Simulation summary

Calculations on Si on Hf's site next to Sr on Hf's site in monoclinic HfO2 in P21/c with HSE06 (remark: the host may rearrange around Si_Hf–Sr_Hf(0)) yield a metastable acceptor ionization energy (0/-1) of 1.76 eV and a metastable (0/-1) CTL below the CBM of 3.93 eV. Calculations on the N-Ta pair (N_{O}–Ta_{Zr}) in monoclinic ZrO2 with HSE06 (remark: N_O–Ta_Zr(+8) may not be converged) yield a metastable (+8/+7) CTL above the VBM of 0.34 eV and a metastable (+8/+7) CTL below the CBM of 4.86 eV.